Calculated properties

The complex formed by a Ca-for-Ga substitution and a Ti-for-Ga substitution in β-gallium(III) oxide in C2/m, No. 12 (lowest-energy structure taken separately for each charge) was studied in DFT-HSE06 (remark: the supercell may bias an open shell's anisotropy; it may have changed its form; not checked against measurements), where its thermodynamic transition level ε(+1/0) relative to the valence band maximum under -2% biaxial strain in the (001) plane equals 0.513 eV.